First-principles data

HSE06 ΔSCF on r2SCAN+rVV10 geometries run on α-cristobalite SiO2(101) with 4.9 single silanols per nm², C atom (in C4H10GaO3; bonded to 3 H and C; one of 2 alike) of the adsorbed product of the step O-GaEt2* + O3 → O-GaEt(OOOEt)* (earlier: GaEt3 binds at O-H and loses Et as C2H6), coverage 0.61 per nm² (remark: not checked against measurements; the product may have lower forms) finished: C 1s BE shift from TEGa vapor (reference atom: C bonded to 3 H and C) = -0.28 eV
PBEsol on HSE06 geometries run on cubic diamond (C), vacancy–Mg defect pair (V_C–Mg_C), charge -3, spin 1/2, about Ci symmetry, nucleus: C with 4 C at 1.53 to 1.55 Å, 3.86 Å from the atom with the most spin, mean of 2 alike (remark: not a gapped ground state in this method) finished: isotropic ¹³C hyperfine coupling constant = 6.17 MHz, dipolar ¹³C hyperfine coupling constant T (A∥ = a_iso + 2T) = 1.24 MHz, spin density integrated over the atom's Voronoi cell = 0.009 electrons
HSE06 on r2SCAN geometries run on non-crystalline In–Ga–Zn oxide with [In]:[Ga]:[Zn] = 2:1:2, O atom (bonded to 1 Ga and 3 Zn; 3.40 Å from the defect) at an O vacancy holding one H (charge -1; as H on metal; the missing O was bonded to 2 In and 2 Zn; nearest metals In at 2.0 Å, Zn at 2.0 Å, In at 2.1 Å, Zn at 2.3 Å and Ga at 3.4 Å) (remark: such values missed their lab check; a learned potential made the glass; it may ionize in a larger cell; metals trap two of the electrons, and in HSE06 such forms are almost never as stable as charge +1) finished: ¹⁷O C_Q = -1.58 MHz
HSE06 on r2SCAN geometries run on amorphous GaZnO_x (Ga/Zn = 1/1), O atom (bonded to 1 Ga and 3 Zn; 2.87 Å from the defect) at an O vacancy holding one H (charge -1; as H on metal; the missing O was bonded to 2 Ga and 1 Zn; nearest metals Ga at 1.4 Å, Ga at 2.0 Å, Zn at 2.0 Å, Ga at 3.3 Å and Ga at 3.5 Å) (remark: such values missed their lab check; a learned potential made the glass; metals trap two of the electrons; includes a lasting rearrangement of the glass) finished: ¹⁷O C_Q = -3.83 MHz
HSE06 on r2SCAN+rVV10 geometries run on manganese-doped wurtzite ZnO (4.17% of cation sites), σ = 0, Zn46Mn2O48 SQS (one configuration), homogeneous P reversal, wurtzite → h-BN-like → inverted wurtzite (remark: not checked against measurements; a structure has almost no gap, so the k-mesh may be too coarse) finished: energy barrier to polarisation reversal, ΔEb = 126.8 meV per formula unit
ωB97M-V//r2SCAN+rVV10 run on H-covered GaN(0001) with a 2×2 N-adatom reconstruction, reaction Ga(CH3)3(g) + H* → Ga(CH3)2* + CH4(g) (exchange with a surface group; the molecule's C atom bonds to the surface group's H atom, and the rest of the molecule stays on the surface) at a surface N adatom, 1.05 nm² slab cell (remark: not checked against measurements; a lower path may exist) finished: activation energy with respect to the adsorbed reactant = 1.36 eV, overall barrier height, largest energy difference between any state and a later, higher one, counting desorption = 1.36 eV
transition-state theory on r2SCAN+rVV10 run on a single Co adatom on Cu(111) with Sn in a quarter of its top layer (remark: not checked against measurements; the added element's arrangement is assumed) finished: Γ_hop per path in the easiest direction at 25 °C = 25000 s⁻¹, Γ_hop per path in the easiest direction at 100 °C = 1.1e+06 s⁻¹, Γ_hop per path in the easiest direction at 250 °C = 7.4e+07 s⁻¹, Γ_hop per path in the easiest direction at 400 °C = 7.8e+08 s⁻¹
rev-vdW-DF2 run on the reaction IrF6* → IrF5* + F* on Ir(100) (remark: this method missed its lab check) finished: activation energy (Ea) relative to the adsorbed reactant state = 0.07 eV, ETS − E(gas-phase reactant) = -2.32 eV
HSEsol run on zinc-blende AlAs (F-43m), Be on Al's site next to Be on Al's site, in its lowest form at each charge (remark: not checked against measurements) finished: minimum principal component of the elastic dipole tensor, charge state -1, Fermi level at the valence band maximum (positive for expansion) = -14.3 eV, intermediate principal component of the defect elastic dipole in charge state -1, Fermi energy at the valence-band maximum, positive for a defect that expands the host = -8.6 eV, maximum eigenvalue of the elastic dipole tensor Pij for q = -1 and EF = E_VBM (positive = expansive) = -8.3 eV
HSE06 (partly with r2SCAN force constants) + T-matrix and Boltzmann transport run on MgO (Fm-3m), Zr substitutional on Mg (Zr_Mg), charge state +1, 1 unpaired electron, free-carrier scattering neglected, defect concentration 1 × 10²⁰ cm⁻³ (remark: the same calculation in r2SCAN missed its lab check on dopants that give free carriers; the defect's scattering is probably a little low; leaves out scattering by the defect's spin or reorientation) finished: κL reduction at room temperature = 27 %, increase in thermal resistivity at room temperature = 6.9 m K/kW
vdW-DF2 run on adsorbed CO on clean ZrN(100), not dissociated, surface concentration 0.73E14 cm-2 (remark: the same calculation in r2SCAN+rVV10 missed its lab check) finished: adsorption energy (negative if bound) = -0.90 eV
optB88-vdW//rev-vdW-DF2 run on dissociation of adsorbed CH3CH2OH into CH2CH2OH* and H* on Ru(0001) bearing 1.3 2,3-dimethyl-1,3-butadiene per nm², 1.59 nm² cell, dmbd: 2,3-dimethylbutadiene (remark: the same calculation in rev-vdW-DF2 missed its lab check on clean surfaces' barriers; any barrier to entering the layer is left out) finished: ETS − E(gas-phase reactant) = -0.04 eV
HSE06 ΔSCF on r2SCAN geometries run on non-crystalline In–Ga–Zn oxide with [In]:[Ga]:[Zn] = 2:3:1, Ga atom (with a share of the trapped electrons; neighbours O at 1.90, 1.94 and 1.96 Å; nearest metal In at 2.65 Å; 4.07 Å from the defect) at interstitial H (charge -1; as a hydroxyl; nearest metals Ga at 2.3 Å, Ga at 2.4 Å, In at 2.7 Å, In at 2.8 Å and In at 3.0 Å) (remark: not checked against measurements; a learned potential made the glass; metals trap two of the electrons, and in HSE06 such forms are almost never as stable as charge +1; includes a lasting rearrangement of the glass; without the cell's charged background, about 0.2 eV higher per unit of positive charge) finished: Ga 2p BE shift vs. mean Ga BE of the defect-free film = -0.36 eV
r²SCAN run on amorphous GaZnO_x (Ga/Zn = 5/1), Ga atom (bonded to 4 O; 3.81 Å from the defect) at an O vacancy (charge 0; the missing O was bonded to 2 Ga and 1 Zn; nearest metals Ga at 1.6 Å, Ga at 1.6 Å, Zn at 2.3 Å, Ga at 2.9 Å and Ga at 3.2 Å) (remark: such values missed their lab check; a learned potential made the glass) finished: ⁷¹Ga NMR quadrupolar coupling parameter C_Q = 25.1 MHz, electric field gradient asymmetry parameter = 0.61
DD-PBE0 on HSE06 geometries run on wurtzite AlN, Hf–Ca defect pair (Hf_Al–Ca_Al), charge +1, spin 1/2, about C1 symmetry, nucleus: Hf with 4 N at 1.98 to 2.05 Å, part of the defect, 4.74 Å from the atom with the most spin (remark: the isotropic part lacks core polarization) finished: ¹⁷⁷Hf isotropic hyperfine parameter a_iso = -0.07 MHz, dipolar ¹⁷⁷Hf hyperfine coupling constant T (A∥ = a_iso + 2T) = 0.03 MHz
r²SCAN run on an O vacancy holding one H in amorphous In-Hf oxide (In:Hf = 5:1) (remark: a learned potential made the glass; not checked against measurements; the RPA puts such levels lower in energy; leaves out sites that trap nothing; some of its traps are shallow in r2SCAN, and may ionise in a larger cell) finished: standard deviation over sites of the Fermi level at which charge states +1 and -1 have equal formation energy = 0.26 eV, transition energy E(+1/-1), standard deviation over sites, after any downhill jump in each charge state = 0.38 eV
DD-PBE0 on HSE06 geometries run on α-Al2O3 (R-3c), F on O's site next to F on O's site, charge -1, spin 1/2, about C1 symmetry, nucleus: O with 3 Al at 1.82 to 1.89 Å, 2.45 Å from the atom with the most spin (remark: this charge is never the stable one) finished: isotropic hyperfine parameter a for ¹⁷O = -78.0 MHz, anisotropic ¹⁷O hyperfine coupling constant b (A∥ = a + 2b) = -6.25 MHz, ¹⁷O quadrupole coupling constant = 3.12 MHz, spin density integrated over the atom's Voronoi cell = 0.049 electrons
HSE06 run on C on Si's site near the interface of nitrided SiO2 on the polar faces of 4H-SiC, interface 1, nitrided SiO2 against the Si face ((0001)) of 4H-SiC, 5.8 Å into the 4H-SiC (remark: one site in one model; shallow levels aren't counted) finished: thermodynamically stable charge state over the entire 4H-SiC band gap = 0.00 e
HSE06 run on Al on Hf's site near the interface of amorphous HfO2 on amorphous Al2O3, 5.5 Å into the amorphous HfO2 from interface 2, at a site bonded to 6 O (remark: one site in one model; involves a charge at which the stack's own anions bond to each other; this method missed its lab check; includes rebonding) finished: mass-weighted distortion ΔQ (+1/-1) = 12.1 amu^½ Å
r2SCAN + transition-state theory run on H_O (one H on an O site) in amorphous In-Ga-Zn oxide with In:Ga:Zn = 10:1:1, average over sites (remark: a learned potential made the glass; not checked against measurements; in r2SCAN it would probably ionise first at some sites) finished: log10 of the hop rate (s⁻¹) for the lowest-barrier H jump between metal atoms, charge state +1, 400 °C = 1.4
r²SCAN run on amorphous GaZnO_x (Ga/Zn = 1/5), Zn atom (bonded to 5 O; to 4 O without the defect; 2.64 Å from the defect) at interstitial H (charge -1; as a hydroxyl; nearest metals Zn at 2.3 Å, Zn at 2.4 Å, Zn at 2.6 Å, Ga at 2.6 Å and Zn at 2.6 Å) (remark: not checked against measurements; a learned potential made the glass; metals trap two of the electrons, and in HSE06 such forms are almost never as stable as charge +1; includes a lasting rearrangement of the glass; without the cell's charged background, about 0.2 eV higher per unit of positive charge; with the core hole its sign may differ) finished: initial-state Zn 1s core-level binding energy shift relative to the Zn average in the defect-free film = -0.31 eV, initial-state Zn 1s core-level shift (CLS) from the same atom's binding energy in the pristine structure = -0.83 eV
RPBE on r2SCAN+rVV10 geometries run on a shorted capacitor of polar (Pca21) HfO2 (001) between Hf-ended HfN(111) electrodes, 8 cation planes thick, rock-salt HfN strained to fit the film, abrupt single-domain model, polarization counted from cubic fluorite (remark: not checked against measurements; the electrode is strained by up to 5.8%) finished: out-of-plane electric field in the film (negative when opposite to the polarization) = 4.1 MV/cm
B3LYP-D4/C-PCM run on aqueous cleavage of the Si-Sb bond of Si(OH)3-SbH2 (a cluster model of antimony-doped silicon) by HF, explicit solvation by 3 further H2O, 1 mol dm⁻³ etchant, by an associative mechanism (remark: this method missed its lab check) finished: free energy difference at 25 °C between the two points that fix the ωB97M-V barrier (upper minus lower) = 62.7 kJ/mol
r²SCAN run on an extra Mg atom in hydrogenated amorphous carbon (a-C:H) with 36% H, charge 0, mean over cells' lowest sites (remark: the glass is a bond-switching model) finished: Mg Bader charge = 1.64 e, net spin magnetization = 0.0 μB